First-principles data

At the r²SCAN level, a (101̄2) slab of Mg₂CdSe₃ in P3̄m1 shows a surface energy of 0.37 J/m2.

According to ensemble Monte Carlo (on r2SCAN's valleys corrected by HSE06), BaSrZnTeO₆ in F4̄3m (bands: hse06, direction: fastest, kelvin: 300, field: 100, length: 50) (remark: with imaginary phonons left out) has a maximum drift velocity of electrons of 2.30 10⁷ cm/s, a field at which electrons reach 90% of their maximum velocity of 330 kV/cm, a drift velocity of electrons at 100 kV/cm of 0.95 10⁷ cm/s, a mean energy of electrons at 100 kV/cm of 0.052 eV, a mean velocity of electrons over their first 50 nm at 100 kV/cm of 0.91 10⁷ cm/s and an electron mobility along the field by Monte Carlo of 130 cm²/(V s).